First-principles data

crystal	case	functional	remark	result
SiHCl3* → SiHCl2* + Cl* on Ni/Si-terminated NiSi(111) with 8.6 preadsorbed CO per nm²	simulation cell of 1.16 nm² in the surface plane	r2SCAN+rVV10//rev-vdW-DF2	not checked against measurements; the surface itself rearranges; the layer rearranges into a higher form than its reference, and a lower one may exist	reaction energy with each species adsorbed separately 0.00 eV
intermediate of the gas-phase ligand exchange Co(acac)2 + SiCl4 → Co(acac)Cl + SiCl3OC(CH3)(CHC(CH3)(O))	quartet, with both the old and the new bonds; acac: acetylacetonate	PW6B95-D3(BJ)//ωB97X-D3(BJ)	not checked against measurements	enthalpy relative to the separated reactants at 298 K 1.6 kJ mol⁻¹